DFT results

Task: estimate the rev-vdW-DF2//r²SCAN+rVV10 result for GeCl4 on the 2×1 reconstructed Si(100) surface terminated by one H per dimer atom (coverage 0.85 per nm², reacted: split into GeCl3 (on Si) and Cl (on Si), 1 Ge-Cl bond opened) (remark: not checked against measurements; other products may be lower).
Answer: energy of reactive adsorption from the gas phase, negative for exothermic adsorption -0.84 eV